Crystal  Symmetry  Functional  Formation energy [eV per atom]
La10MgTi7O30  P3  r2SCAN+rVV10  -3.69
orthorhombic TiFe5  Cmmm  DFT (r2SCAN)  -0.08